Computed values

With r2SCAN+rVV10 and r2SCAN, we obtain for CdK2Sb2Sr (space group Pmc21) an elastic constant (C44) of 15.5 GPa, an elastic constant (C55) of 21.9 GPa and an elastic constant (C66) of 12.6 GPa. With r²SCAN, we obtain for Hf3Pd4Sb4 (space group I-42m) an elastic constant (C11) of 163 GPa, an elastic constant (C12) of 92.9 GPa, an elastic constant (C13) of 91.1 GPa, an elastic constant (C33) of 163 GPa, an elastic constant (C44) of 53.2 GPa and an elastic constant (C66) of 60.0 GPa. With r2SCAN+rVV10 and r2SCAN, we obtain for Ag2ScAlTe4 (space group I-4) an elastic constant (C11) of 54.5 GPa, an elastic constant (C12) of 41.7 GPa, an elastic constant (C13) of 43.2 GPa, an elastic constant (C33) of 59.3 GPa, an elastic constant (C44) of 12.0 GPa and an elastic constant (C66) of 14.8 GPa. With r2SCAN+rVV10 and r2SCAN, we obtain for chalcopyrite As2MgSn an elastic constant (C11) of 76.2 GPa, an elastic constant (C12) of 43.8 GPa, an elastic constant (C13) of 45.5 GPa, an elastic constant (C33) of 74.0 GPa, an elastic constant (C44) of 34.9 GPa and an elastic constant (C66) of 31.5 GPa. Calculations on HgS2Zn (space group Pmn21) with r²SCAN yield an elastic constant (C44) of 32.2 GPa, an elastic constant (C55) of 34.0 GPa and an elastic constant (C66) of 12.9 GPa. Calculations on Nb2O2(Se2O5)(SeO3)2 (space group Pc) with r²SCAN yield an elastic constant (C11) of 93.9 GPa, an elastic constant (C12) of 5.4 GPa, an elastic constant (C13) of 25.5 GPa, an elastic constant (C22) of 67.4 GPa, an elastic constant (C23) of 8.6 GPa and an elastic constant (C33) of 100 GPa. With r²SCAN, we obtain for Al5As2PSe3 (space group Pmm2) an elastic constant (C44) of 35.3 GPa, an elastic constant (C55) of 44.3 GPa and an elastic constant (C66) of 15.9 GPa. With r2SCAN+rVV10 and r2SCAN, we obtain for Ba4BiAsO (space group I4mm) an elastic constant (C11) of 65.8 GPa, an elastic constant (C12) of 27.1 GPa, an elastic constant (C13) of 22.0 GPa, an elastic constant (C33) of 63.9 GPa, an elastic constant (C44) of 17.3 GPa and an elastic constant (C66) of 24.8 GPa. With r²SCAN, we obtain for copper germanium sulfide (Cu2GeS3) (space group Cmc21) an elastic constant (C11) of 138 GPa, an elastic constant (C12) of 59.8 GPa, an elastic constant (C13) of 45.0 GPa, an elastic constant (C22) of 134 GPa, an elastic constant (C23) of 45.8 GPa and an elastic constant (C33) of 163 GPa. Calculations on Ca2LaO6Ru (space group Pc) with r2SCAN and HSE06 yield an elastic constant (C11) of 221 GPa, an elastic constant (C12) of 124 GPa, an elastic constant (C13) of 90.4 GPa, an elastic constant (C22) of 225 GPa, an elastic constant (C23) of 84.4 GPa and an elastic constant (C33) of 231 GPa. With r2SCAN+rVV10 and r2SCAN, we obtain for Ca2ZnBi2 (space group Cmc21) an elastic constant (C11) of 93.3 GPa, an elastic constant (C12) of 33.0 GPa, an elastic constant (C13) of 27.1 GPa, an elastic constant (C22) of 71.7 GPa, an elastic constant (C23) of 22.3 GPa and an elastic constant (C33) of 35.0 GPa. With r2SCAN+U and HSE06, we obtain for SrBi3Fe3TiO12 (space group R3) an elastic constant (C15) of 0.8 GPa. Calculations on AsCrTe (space group P213) with r2SCAN and PBEsol+U yield an elastic constant (C11) of 164 GPa, an elastic constant (C12) of 33.3 GPa and an elastic constant (C44) of 49.0 GPa. With r²SCAN, we obtain for LaN3Ta (space group Cm) an elastic constant (C11) of 195 GPa, an elastic constant (C12) of 143 GPa, an elastic constant (C13) of 36.9 GPa, an elastic constant (C22) of 350 GPa, an elastic constant (C23) of 155 GPa and an elastic constant (C33) of 218 GPa. With r²SCAN, we obtain for KLiSO4 (space group P31c) an elastic constant (C11) of 50.0 GPa, an elastic constant (C12) of 38.8 GPa, an elastic constant (C13) of 24.3 GPa, an elastic constant (C33) of 84.4 GPa, an elastic constant (C44) of 23.3 GPa and an elastic constant (C15) of 6.1 GPa. With r²SCAN, we obtain for Ag2GeIn2S6 (space group Cc) an elastic constant (C44) of 16.7 GPa, an elastic constant (C55) of 19.0 GPa, an elastic constant (C66) of 17.3 GPa, an elastic constant (C15) of -3.7 GPa, an elastic constant (C25) of -0.2 GPa and an elastic constant (C35) of -2.6 GPa.